BaAl2Sb2O7 (space group #155)
functional: r2SCAN
powder d_eff: 1.64 pm/V
maximum second-order NLO coefficient d for co-polarized fundamental and SH waves: 2.38 pm/V
Miller's ratio: 0.143 pm/V

Zn3GaRhO6 (zinc gallium rhodium oxide) (space group #160)
functional: r2SCAN
powder d_eff: 2.63 pm/V
maximum second-order NLO coefficient d for co-polarized fundamental and SH waves: 3.40 pm/V
Miller's ratio: 0.040 pm/V

ordered GaSb0.5P0.5 (space group #122)
functional: r2SCAN
powder d_eff: 89.0 pm/V
maximum second-order NLO coefficient d for co-polarized fundamental and SH waves: 122 pm/V
Miller's ratio: 0.063 pm/V

MgIn2Te4 (space group P-42m)
functional: r2SCAN
powder d_eff: 58.9 pm/V
maximum second-order NLO coefficient d for co-polarized fundamental and SH waves: 80.5 pm/V
Miller's ratio: 0.198 pm/V